Simulation summary

The (110) surface of Cs2TlRuF6 (Fm-3m) (6.5 Å film) was studied in hybrid DFT (HSE06), where its EA equals 2.29 eV.
Within DFT-LDA, a neutral Nb vacancy (V_{Nb}) (site 1 of 2) in orthorhombic Ti3Nb2Ru6Al (Pmm2, orthorhombic) (24-atom host supercell) (remark: doubtful: the average over energy may be far from the value at the Fermi level itself, and can even change the other way) is found to have a D(E) averaged from about 0.4 eV below to about 0.4 eV above E_F of 0.422 states/eV per atom.
The (10-10) surface plane of hexagonal TiPo (P63/mmc, hexagonal) (12.9 Å thin film) was studied in hybrid DFT (HSE06), where its E_vac − E_F equals 3.92 eV.
Within DFT (r2SCAN), the (010) surface plane of monoclinic MgMnBi2S4Cl2 (C2/m, monoclinic) (5.7 Å thin film) (remark: not the ground state) is found to have a max. atomic spin moment m_s of 4.465 μB.
Within DFT (PBEsol), the (101) surface plane of tetragonal BaMn2C2 (I4/mmm, tetragonal) (10.2 Å thin film) is found to have a magnetic moment of 0.41 μ_B/atom.
A neutral Cu-on-Pd antisite (Cu_{Pd}) in tetragonal V3PdCu (I4mm, tetragonal) (25-atom host supercell) was studied in hybrid DFT (HSE06), where its D(E) averaged from about 0.4 eV below to about 0.4 eV above E_F equals 0.595 states/eV per atom.
Within rVV10, B4Te3SeS4 (P1) is found to have a formation energy from the elements of -0.15 eV/atom.
Within hybrid DFT (HSE06), a neutral Au vacancy (V_{Au}) (11-fold site) in hexagonal Au4Ag7 (P-6m2, hexagonal) (33-atom supercell, Au-rich conditions) (remark: doubtful: it includes the strain energy of another functional's geometry) is found to have a formation enthalpy of 0.52 eV.
Within PBEsol+D3, orthorhombic digallium pentatelluride (Ga2Te5) (Cmc21, orthorhombic) (remark: doubtful) is found to have an electron effective mass of 0.32 mₑ.
The (101) surface plane of tetragonal Sr2Pd (I4/mcm, tetragonal) (12.7 Å thin film) was studied in hybrid DFT (HSE06), where its theoretical band gap equals 0.00 eV.
monoclinic Sr2Pb4Te3Se3 (C2/m, monoclinic) was studied in MACE-MPA-0 (machine-learned potential), where its Voigt–Reuss–Hill shear modulus equals 20.80 GPa, its isotropic Young's modulus in the Voigt–Reuss–Hill (VRH) scheme equals 52.75 GPa, its highest zone-center phonon frequency of the computed cell equals 160.5 cm-1, its enthalpy of mixing ΔH_mix from the P-3m1 end members SrPb2Te3 and SrPb2Se3 equals 16.41 meV per atom, its Poisson's ratio from the Hill-averaged bulk and shear moduli equals 0.268 and its polycrystalline longitudinal sound velocity equals 3.136 km s⁻¹.
The (11-20) surface plane of hexagonal NaBC (P63/mmc, hexagonal) (8.4 Å thin film) was studied in HISS, where its theoretical E_g^dir equals 2.181 eV.
Within hybrid DFT (HSE06), a Cd substitutional on Al (Cd_{Al}) (site 2 of 4) in triclinic GaAl4BP6 (P1, triclinic) (substitution level 1/8) is found to have a theoretical largest energy gap near the Fermi level of 1.386 eV and a theoretical gap between the highest occupied and lowest unoccupied levels of 0.000 eV.
Within hybrid DFT (HSE06), the (110) surface plane of tetragonal Sc4WRu5 (P4/mmm, tetragonal) (6.6 Å thin film) is found to have an E_vac − E_F of 4.25 eV.
Within vdW-DF-C09, the (11-20) surface plane of trigonal LiBaAlF6 (P312, trigonal) (7.7 Å thin film) is found to have an EA of 1.49 eV.
A substitutional Ta dopant (Ta_{Pd}) in cubic palladium (Pd) (Fm-3m, cubic) (dopant: Ta, 3.7%) was studied in DFT (r2SCAN), where its a-axis lattice constant equals 3.911 angstrom, its average distance from the impurity site to the 12 nearest atoms equals 2.731 angstrom and its relative change in volume per atom equals 0.182 %.
Within vdW-DF2, monoclinic Ti6CoNi5 (C2/m, monoclinic) (remark: doubtful: it includes the strain energy of another functional's geometry) is found to have an enthalpy of mixing ΔH_mix from the Immm end members TiCo and TiNi of 4.343 meV per atom.
Ge substituting for Si (site 2 of 2) in 4H-SiC (P63mc) (1 in 16) was studied in RS-DDH, where its theoretical largest energy gap near the Fermi level equals 3.218 eV and its theoretical gap between the highest occupied and lowest unoccupied levels equals 3.218 eV. Experimentally, undoped SiC (4H, P63mc) has a band gap of 3.26 eV (300 K).
A neutral Mo-on-W antisite (Mo_{W}) in tetragonal NbW2Mo5 (I4/mmm, tetragonal) (32-atom host supercell) was studied in hybrid DFT (HSE06), where its D(E) averaged from about 0.4 eV below to about 0.4 eV above E_F equals 0.389 states/eV per atom.
tetragonal CrIr (P4/mmm, tetragonal) was studied in WC, where its D(E) averaged from about 0.2 eV below to about 0.2 eV above E_F equals 0.932 states/eV per atom and its mean magnitude of the group velocity on the Fermi surface equals 4.254 10⁵ m/s.
A Zn substitutional on Si (Zn_{Si}) (site 3 of 3) in monoclinic ordered PdGe0.25Si0.75 (Pm, monoclinic) (substitution level 1/12) was studied in r2SCAN+rVV10, where its D(E) averaged from about 0.4 eV below to about 0.4 eV above E_F equals 0.243 states/eV per atom.
Within optPBE-vdW, the (100) surface of Pt2PdNi6 (P42/mnm) (11.5 Å film) is found to have a magnetic moment of 0.58 μ_B/atom.
monoclinic YScPt2Ag2 (Pm, monoclinic) was studied in r2SCAN+D3(BJ)+SOC (remark: doubtful: it includes the strain energy of another functional's geometry), where its enthalpy of mixing ΔH_mix from the Cmcm end members YPtAg and ScPtAg equals 20.82 meV per atom.
Ag substituting for Sr in SrSnO3 (R-3c) (12.5% Ag) was studied in DFT (r2SCAN), where its net spin magnetisation per cell equals 1 μB and its max. atomic spin moment m_s equals 0.212 μB.
A Ca substitutional on La (Ca_{La}) in β-LaYbS3 (substitution level 1/6) was studied in DFT (r2SCAN), where its a-axis lattice constant equals 3.981 angstrom, its unit-cell parameter b equals 13.05 angstrom, its c-axis length equals 9.317 angstrom, its average distance from the impurity site to the 8 nearest atoms equals 3.115 angstrom and its relative change in volume per atom equals 0.705 %.
Within MACE-MPA-0 (machine-learned potential), a Rh substitutional on Si (Rh_{Si}) in cubic trinickel silicide (Ni3Si) (Pm-3m, cubic) (substitution level 1/8) is found to have a substitution energy of 2.18 eV.
Within DFT (r2SCAN), a Ge substitutional on vanadium (Ge_{V}) in A15 V3Au (Pm-3n, cubic) (substitution level 1/24) is found to have an a-axis lattice constant of 4.847 angstrom, an average distance from the impurity site to the 14 nearest atoms of 2.843 angstrom and a relative change in volume per atom of 0.414 %.
tetragonal Hf4Fe (I4/m, tetragonal) was studied in DFT (r2SCAN), where its a-axis lattice constant equals 7.773 angstrom, its c-axis length equals 3.247 angstrom, its calculated density equals 13.03 g/cm^3, its mean nearest-neighbour distance equals 2.730 angstrom and its closest atom–atom distance equals 2.730 angstrom.
An Al substitutional on In (Al_{In}) (next to 8 Ag and 4 In) in orthorhombic Ag5In3 (Cmmm, orthorhombic) (substitution level 1/12) was studied in r2SCAN+SOC, where its D(E) averaged from about 0.4 eV below to about 0.4 eV above E_F equals 0.296 states/eV per atom.
Within hybrid DFT (HSE06), a neutral Nb vacancy in Nb6NiAu (Pm-3) (32-atom cell) is found to have a D(E) averaged from about 0.4 eV below to about 0.4 eV above E_F of 0.794 states/eV per atom.
Within hybrid DFT (HSE06), a neutral Zr-on-Sn antisite (Zr_{Sn}) in a sheet of ZrTiSnS6 (supercell size: 36 atoms, reference: pure elements) (remark: doubtful: it includes the strain energy of another functional's geometry) is found to have a formation enthalpy of -4.34 eV.
Within hybrid DFT (HSE06), tetragonal MnAl3 (P42/mnm, tetragonal) is found to have a max. atomic spin moment m_s of 1.489 μB.